First-principles data

Q: What does DFT (r2SCAN) give for GdNi₂P₂ (No. 139)?
A: The bulk modulus is 152 GPa.